{"formula": "gas-phase DEA reaction SnF₂I + e⁻ → SnFI + F⁻", "xc": "PBE0-D3(BJ)//ωB97X-D3(BJ)", "remark": "not checked against measurements", "thermodynamic threshold energy at 0 K [eV]": -0.29}
{"formula": "gas-phase dissociative ionization e⁻ + AlMe(NHtBu) → AlMe⁺ + NHtBu + 2 e⁻", "xc": "ωB97M-V//ωB97X-D3(BJ)", "remark": "not checked against measurements", "thermodynamic threshold energy at 0 K [eV]": 10.29}
{"formula": "gas-phase dissociative electron attachment e⁻ + chd → C6H7 (SMILES [CH]1C=CC=CC1) + H⁻", "case": "parent molecule: 1,3-cyclohexadiene", "xc": "r2SCAN-D4//ωB97X-D3(BJ)", "remark": "not checked against measurements", "thermodynamic threshold energy at 0 K [eV]": 2.18}
{"formula": "the gas-phase dissociative ionization e⁻ + As(O)H → AsH + O⁺ + 2 e⁻", "xc": "B2GP-PLYP-D3(BJ)//ωB97X-D3(BJ)", "remark": "not checked against measurements", "thermodynamic threshold energy at 0 K [eV]": 18.26}
{"formula": "gas-phase ion-pair formation e⁻ + Rh(acac) → Rh⁺ + acac⁻ + e⁻", "case": "acac: acetylacetonato", "xc": "B2GP-PLYP-D3(BJ)//ωB97X-D3(BJ)", "remark": "not checked against measurements; a ground state's spin is unsure; an atom's spin-orbit lowering may be too small", "thermodynamic threshold energy at 0 K [eV]": 7.91}
{"formula": "the gas-phase ion-pair formation e⁻ + BMe(NH2) → B(NH2)⁺ + CH3⁻ + e⁻", "xc": "ωB97M-V//ωB97X-D3(BJ)", "remark": "not checked against measurements", "thermodynamic threshold energy at 0 K [eV]": 11.83}
{"formula": "gas-phase DEA reaction SbFCl₂ + e⁻ → SbCl₂ + F⁻", "xc": "ωB97M-V//ωB97X-D3(BJ)", "remark": "not checked against measurements", "thermodynamic threshold energy at 0 K [eV]": 1.26}
{"formula": "electron-induced heterolytic dissociation CF₃CH₂OH → CF₃⁻ + CH₂OH⁺ in the gas phase", "case": "parent molecule: 2,2,2-trifluoroethanol", "xc": "B2GP-PLYP-D3(BJ)//ωB97X-D3(BJ)", "remark": "not checked against measurements", "thermodynamic threshold energy at 0 K [eV]": 9.82}
{"formula": "gas-phase dissociative electron attachment e⁻ + GeMe(SiH3) → GeMe + SiH3⁻", "xc": "CCSD(T)//ωB97X-D3(BJ)", "remark": "not checked against measurements", "thermodynamic threshold energy at 0 K [eV]": 1.02}
{"formula": "the gas-phase dissociative electron attachment e⁻ + EtC≡CEt → CH3CH2CCCH2⁻ + CH3", "case": "parent molecule: 3-hexyne", "xc": "B2GP-PLYP-D3(BJ)//ωB97X-D3(BJ)", "remark": "not checked against measurements", "thermodynamic threshold energy at 0 K [eV]": 2.51}
{"formula": "dissociative ionization of gaseous POBr₂ into POBr + Br⁺ + 2 e⁻ by electron impact", "xc": "r2SCAN-D4//ωB97X-D3(BJ)", "remark": "not checked against measurements", "thermodynamic threshold energy at 0 K [eV]": 13.24}
{"formula": "the gas-phase dissociative electron attachment e⁻ + MoF3Cl3 → MoF3Cl2 + Cl⁻", "xc": "ωB97M-V//ωB97X-D3(BJ)", "remark": "not checked against measurements", "thermodynamic threshold energy at 0 K [eV]": -2.26}
{"formula": "gas-phase dissociative ionization e⁻ + Ru(PhEt)(chd) → Ru(PhEt) + chd⁺ + 2 e⁻", "case": "PhEt: ethylbenzene, chd: 1,3-cyclohexadiene", "xc": "PBE0-D3(BJ)//ωB97X-D3(BJ)", "remark": "not checked against measurements; the double hybrid and the other functionals disagree", "thermodynamic threshold energy at 0 K [eV]": 11.39}
{"formula": "dissociative ionization of gaseous SiCl₃(NH₃) to SiCl₃⁺ + NH₃ + 2e⁻ by electron impact", "xc": "r2SCAN-D4//ωB97X-D3(BJ)", "remark": "not checked against measurements", "thermodynamic threshold energy at 0 K [eV]": 8.33}
{"formula": "electron ionization of gaseous Mo(C₂H₄)(CO)₂ with neutral loss of Mo(C₂H₄)(CO) to leave CO⁺ and 2 free electrons", "xc": "r2SCAN-D4//ωB97X-D3(BJ)", "remark": "not checked against measurements; a ground state's spin is unsure", "thermodynamic threshold energy at 0 K [eV]": 16.13}
{"formula": "the gas-phase dissociative electron attachment e⁻ + CH2=CMeCOOMe → CH3C(CH2)CO + OCH3⁻", "case": "parent molecule: methyl methacrylate", "xc": "B2GP-PLYP-D3(BJ)//ωB97X-D3(BJ)", "remark": "not checked against measurements", "thermodynamic threshold energy at 0 K [eV]": 2.62}
{"formula": "dissociative ionization of gaseous CrOF₂ into CrOF + F⁺ + 2 e⁻ by electron impact", "xc": "ωB97M-V//ωB97X-D3(BJ)", "remark": "not checked against measurements", "thermodynamic threshold energy at 0 K [eV]": 22.30}
{"formula": "dissociative attachment of a free electron to WCl₃(NH₂) (gas phase, products WCl₂(NH₂)⁻ and Cl)", "xc": "ωB97M-V//ωB97X-D3(BJ)", "remark": "not checked against measurements; a ground state's spin is unsure", "thermodynamic threshold energy at 0 K [eV]": 2.74}
{"formula": "the gas-phase dissociative ionization e⁻ + BMe(NH2) → B(NH2)⁺ + CH3 + 2 e⁻", "xc": "PBE0-D3(BJ)//ωB97X-D3(BJ)", "remark": "not checked against measurements", "thermodynamic threshold energy at 0 K [eV]": 11.97}
{"formula": "gas-phase DEA reaction (CF₃)₂CHOH + e⁻ → (CF₃)₂COH + H⁻", "case": "parent molecule: hexafluoroisopropanol", "xc": "B2GP-PLYP-D3(BJ)//ωB97X-D3(BJ)", "remark": "not checked against measurements", "thermodynamic threshold energy at 0 K [eV]": 3.48}
{"formula": "gas-phase dissociative ionization e⁻ + ZnMe(SiMe3) → ZnMe + SiMe3⁺ + 2 e⁻", "xc": "r2SCAN-D4//ωB97X-D3(BJ)", "remark": "not checked against measurements", "thermodynamic threshold energy at 0 K [eV]": 9.02}
{"formula": "dissociative ionization of gaseous Nb(SiH₃)Cl₄ into Nb(SiH₃)Cl₃ + Cl⁺ + 2 e⁻ by electron impact", "xc": "r2SCAN-D4//ωB97X-D3(BJ)", "remark": "not checked against measurements", "thermodynamic threshold energy at 0 K [eV]": 16.52}
{"formula": "the gas-phase dissociative electron attachment e⁻ + MnMe → Mn + CH3⁻", "xc": "B2GP-PLYP-D3(BJ)//ωB97X-D3(BJ)", "remark": "not checked against measurements; a ground state's spin is unsure", "thermodynamic threshold energy at 0 K [eV]": 1.27}
{"formula": "gas-phase dissociative ionization e⁻ + Ge(O)Me2 → Ge(O)Me + CH3⁺ + 2 e⁻", "xc": "ωB97M-V//ωB97X-D3(BJ)", "remark": "not checked against measurements", "thermodynamic threshold energy at 0 K [eV]": 12.59}